SiGe4C [P3m1]
functional: DFT-r2SCAN
heat of formation: 0.41 eV/atom

MoRh2Al3 [P4/mmm]
functional: PET-OMAD-S (machine-learned potential)
heat of formation: -0.74 eV/atom

Li3Ag2HgAt6 [P31m]
functional: DFT-r2SCAN
heat of formation: -0.82 eV/atom

Sc2SSe2 [C2/m]
functional: PET-MAD-S 1.6 (machine-learned potential)
heat of formation: -2.06 eV/atom

CaGa2P2O7 [R32]
functional: PBEsol+D3(BJ)
remark: doubtful: it includes the strain energy of another functional's geometry
heat of formation: -2.10 eV/atom

MgHgS2 [Pmn21]
functional: LDA+SOC
heat of formation: -0.90 eV/atom

In2Sb2SeSTe4 [Cm]
functional: optB88-vdW
remark: doubtful: it includes the strain energy of another functional's geometry
heat of formation: -0.28 eV/atom

Pb4ZnS5 [I4]
functional: MACE-MPA-0 (machine-learned potential)
heat of formation: -0.50 eV/atom